{"compound": "C6H7AuN4", "space_group": "P-1", "system": "197Au Mössbauer spectrum", "method": "r2SCAN+rVV10", "quadrupole splitting (Au) [mm/s]": -9.95, "field gradient Vzz (Au) [×10²¹ V/m²]": -93.8, "field gradient's asymmetry (Au)": 0.02}
{"compound": "La8Ni2Ir intermetallic", "space_group": "C2/m", "system": "Ir-193 Moessbauer spectrometry", "method": "DFT (r2SCAN)", "quadrupole splitting (Ir) [mm/s]": -3.56, "field gradient Vzz (Ir) [×10²¹ V/m²]": -22.8, "field gradient's asymmetry (Ir)": 0.28}
{"compound": "Ba4Pt2Au5 intermetallic", "space_group": "P2/m", "method": "DFT (r2SCAN)", "field gradient Vzz (Pt) [×10²¹ V/m²]": 24.1, "field gradient's asymmetry (Pt)": 0.35}
{"compound": "strontium iridium germanide SrIrGe", "space_group": "P-6m2", "system": "Ir-193 Moessbauer spectrometry", "method": "DFT (r2SCAN)", "quadrupole splitting (Ir) [mm/s]": 2.08, "field gradient Vzz (Ir) [×10²¹ V/m²]": 13.5, "field gradient's asymmetry (Ir)": 0.00}